First-principles data

[r2SCAN+rVV10] CoRu11O48 (P1): shear modulus μ = 11 GPa, Young's modulus of elasticity = 28 GPa